Simulation summary

chalcopyrite MgSnAs2 by HSE06 with spin-orbit coupling where it matters, over all directions => me* 0.10 m₀
tetragonal zinc indium tin antimonide ZnIn2SnSb4 in I-42m by HSE06 with spin-orbit coupling where it matters, over all directions => me* 0.02 m₀
CaIn2P2 in P63/mmc by HSE06 with spin-orbit coupling where it matters, over all directions => me* 0.28 m₀
tetragonal CdClF in P4/nmm by r²SCAN+rVV10, without spin-orbit coupling, over all directions => me* 0.28 m₀
CaHfS3 in Pnma by r²SCAN, without spin-orbit coupling, over all directions => me* 0.57 m₀
orthorhombic barium praseodymium gallium selenide Ba2PrGaSe5 in Cmc21 by HSE06 with spin-orbit coupling where it matters (remark: without spin-orbit coupling) => me* 0.28 m₀
CdZn3Se4 in P-43m by DFT (r2SCAN) => me* 0.12 m₀
tetragonal silver indium tin selenide AgInSnSe4 in I-4 by HSE06 with spin-orbit coupling where it matters, over all directions => me* 0.16 m₀
defect chalcopyrite ZnGa2Se4 by HSE06 with spin-orbit coupling where it matters, over all directions => me* 0.18 m₀
InNbO4 in P2/c by HSE06 with spin-orbit coupling where it matters, over all directions => me* 1.41 m₀
triclinic Tl3SiTe3 in P-1 by HSE06 with spin-orbit coupling where it matters, over all directions => me* 0.68 m₀
tetragonal KCaBi intermetallic in P4/nmm by r²SCAN, without spin-orbit coupling, over all directions => me* 0.20 m₀
orthorhombic barium scandium oxide Ba2Sc2O5 in Ima2, carriers: electrons by HSE06 with spin-orbit coupling where it matters, over all directions => me* 0.76 m₀
hexagonal tin tungsten oxide Sn3WO6 in P63 by r²SCAN+rVV10, without spin-orbit coupling, over all directions => me* 1.65 m₀
rhombohedral gallium telluride Ga7Te10 in R32 by r²SCAN, without spin-orbit coupling, over all directions => me* 1.32 m₀
orthorhombic Ti3GeO8 in Immm by DFT (r2SCAN) => me* 1.07 m₀
BaPb3Te4 in R-3m by r²SCAN+rVV10, without spin-orbit coupling, over all directions => me* 0.28 m₀
orthorhombic bismuth gallium oxide BiGaO3 in Pcca by HSE06 with spin-orbit coupling where it matters, over all directions => me* 0.39 m₀
hexagonal ordered Ga0.5Al0.5Te in P-6m2 by HSE06 with spin-orbit coupling where it matters, over all directions => me* 0.45 m₀
orthorhombic lead lutetium sulfide PbLu2S4 in Pnma by r²SCAN+rVV10, without spin-orbit coupling, over all directions => me* 0.97 m₀
α-AgGaO2 in R-3m by HSE06 with spin-orbit coupling where it matters, over all directions => me* 0.37 m₀
tetragonal Ag2InBS4 in I-4 by HSE06 with spin-orbit coupling where it matters, over all directions => me* 0.23 m₀
LiCl in P63mc by r²SCAN, without spin-orbit coupling, over all directions => me* 0.53 m₀
rutile GeO2 in P42/mnm by r²SCAN, without spin-orbit coupling, over all directions => me* 0.28 m₀